DFT results

| Crystal | Symmetry | System | Theory | Remark | Result |
|---|---|---|---|---|---|
| H-Ge(110) surface with each top Ge atom singly terminated | - | etch step (*Ge)(*GeH)2GeH → the surface without it + GeH2(g) (GeH2 leaving, with its neighbour's H), lateral cell size: 1.36 nm² | r2SCAN+rVV10 | for the first to leave a perfect terrace | ZPVE correction to the reaction energy with the products desorbed and separated -0.19 eV |
| cluster of 5 Zn atoms on Ti(0001) | - | unreacted adsorbed state | r2SCAN+rVV10 | this method missed its lab check; a larger cell may hold a lower, longer shape; the slab's magnetism may be an artefact; the heaped form may be barely stable, or a saddle | E(heaped or upright) − E(flat-lying) 1.17 eV |
| amorphous In-Ga oxide (In:Ga = 1:1) | - | nearest metal to an H on metal at an O vacancy holding one H (charge +1) | HSE06 on r2SCAN geometries | such values missed their lab check; a learned potential made the glass; some sites include a lasting rearrangement of the glass | mean absolute ⁷¹Ga NQCC (C_Q) across 17 sites where that atom is Ga 16.8 MHz; min abs(C_Q) of ⁷¹Ga for 17 sites with Ga as that atom 7.4 MHz; maximum absolute ⁷¹Ga quadrupolar coupling constant C_Q among 17 sites where that atom is Ga 28.3 MHz; standard deviation (1σ) of the magnitude of the ⁷¹Ga quadrupolar coupling constant C_Q over 17 sites where that atom is Ga 5.6 MHz; mean abs. C_Q(⁷¹Ga), 10 GaO_3H_1 sites 17.1 MHz; mean abs. C_Q(⁷¹Ga), 7 GaO_4H_1 sites 16.4 MHz |
| HfZrO4 | Pc | point defect Co_Hf, polar orthorhombic phase, Hf and Zr in alternate (001) planes, charge 0, spin 5/2, about C1 symmetry, nucleus: Co with 6 O at 1.96 to 2.09 Å, part of the defect and with the most spin | HSE | transition-metal guests' couplings missed their lab check; a lower, rearranged state exists; the orbital term is left out, and may be large | isotropic hyperfine coupling constant of ⁵⁹Co -145 MHz; axial hyperfine interaction constant b for Co-59 (A∥ = a + 2b) 35.6 MHz |
| cubic Sc2O3 | Ia-3 | V_O-Mg_Sc, charge state +1, at the Sc site coordinated by 6 O at 2.08–2.16 Å | r²SCAN | such values missed their lab check, which had only other elements | Sc 2p binding energy shift from the defect-free crystal in the initial-state approximation, for one atom 2.8 Å from the defect centre (lower value of 2 site types at this distance) 0.10 eV; initial-state Sc 2p core-level binding energy shift relative to the pristine crystal for an atom 2.8 Å from the defect center (higher value of 2 inequivalent site types at that distance) 0.22 eV; initial-state Sc 2p core-level binding energy shift relative to the pristine crystal for an atom 3.2 Å from the defect center 0.21 eV; initial-state Sc 2p core-level binding energy shift relative to the pristine crystal for an atom 3.5 Å from the defect center 0.17 eV; Sc 2p binding energy shift from the defect-free crystal in the initial-state approximation, for one atom 3.6 Å from the defect centre (lower value of 2 site types at this distance) 0.15 eV; initial-state Sc 2p core-level binding energy shift relative to the pristine crystal for an atom 3.6 Å from the defect center (higher value of 2 inequivalent site types at that distance) 0.24 eV |
| C_i near the SiO2/4H-SiC(1-100) interface | - | d = 0.6 Å from interface 2 (a-SiO2 side), C_1O_1 neighbour shell at q = +2, C_1Si_2 at q = -2 | HSE | one site in one model | total spin magnetic moment (q = +1) 1 μB; minimum bond length at the C atom (C–O bond), charge state +1 1.233 Å; intrinsic atomic orbital (IAO) partial charge of C in charge state +1 0.36 e; highest Hirshfeld atomic spin density, on C, q = +1 0.54 μB |
| dissociation step *HfH(NH2)Cl2 → *HfHCl2 + *NH2 on the (100) facet of HfN terminated by both Hf and N | - | - | RPBE//rev-vdW-DF2 | - | ETS − EIS, with the adsorbed reactant as initial state 1.59 eV |
| monoclinic ZrO2 | P21/c | S on O's site, charge +1, spin 1/2, on the O site with 3 Zr at a mean 2.09 Å, about C1 symmetry, nucleus: Zr with 6 O at 2.07 to 2.20 Å and 1 S at 2.47 Å, 2.47 Å from the atom with the most spin | HSE | this charge is never the stable one | CQ(⁹¹Zr) 26.7 MHz; EFG asymmetry (Vxx − Vyy)/Vzz 0.49; net spin within the atom's Voronoi cell -0.001 electrons; s-orbital spin population in the atom's PAW sphere -0.001 electrons; p-orbital spin population in the atom's PAW sphere -0.001 electrons; atomic d spin population ρd (PAW sphere) -0.003 electrons |
| SnS2 | P-3m1 | 1T polytype | r2SCAN+rVV10 | - | unit-cell parameter a 3.663 Å; length of lattice vector c 5.958 Å |
| rutile TiO2 | P42/mnm | Mn on Ti's site, net spin 3 μB at charge 0 and 4 μB at charge -1 | HISS | depends on the cell's size; the host also self-traps holes; such values missed their lab check | Eem for hole capture at q = -1 (vertical, if radiative) 0.52 eV; vertical photoionization energy for hole emission from charge state 0 3.04 eV |
| amorphous In-Zn mixed oxide with a molar In-to-Zn ratio of 1:3 | - | In atom (bonded to 6 O; 3.99 Å from the defect) at an O vacancy holding one H (charge +1; as H on metal; the missing O was bonded to 3 In and 1 Zn; nearest metals In at 2.0 Å, In at 2.3 Å, Zn at 2.6 Å, In at 2.7 Å and In at 3.6 Å) | HSE06 on r2SCAN geometries | such values missed their lab check, which had only other elements; a learned potential made the glass | quadrupole coupling constant C_Q of ¹¹⁵In -203 MHz |
| defect complex of C_O and H near the interface of amorphous HfO2 on amorphous In2O3 | - | d_int = 6.4 Å (in a-In2O3, from interface #1) | TASK | one site in one model; shallow levels aren't counted; includes a wider rearrangement of the stack | charge state stable throughout the band gap of amorphous In2O3 7 e |